compound & space group & system & method & remark & result \\
\hline
Ti2O9P2 & #2 & positive charge carriers (holes) & r²SCAN + spin-orbit coupling & The holes are so heavy that they may hop rather than move in bands, which the calculation assumes & Seebeck coefficient at room temperature and a carrier concentration of 1e+18 cm⁻³ 719 μV K⁻¹; Seebeck coefficient at room temperature and a carrier concentration of 1e+19 cm⁻³ 520 μV K⁻¹; Seebeck coefficient at room temperature and a carrier concentration of 1e+20 cm⁻³ 321 μV K⁻¹; Seebeck coefficient at room temperature and a carrier concentration of 1e+21 cm⁻³ 115 μV K⁻¹ \\
Zn3CrN4 (zinc chromium nitride) & #31 & at 300 kelvin & DFT (r2SCAN) & - & cubic-to-harmonic force ratio in percent at classical thermal displacements 16; 100 × τ_4ph⁻¹/τ_total⁻¹ for heat-carrying modes 6; Wigner coherence term as a percentage of total κL 1 \\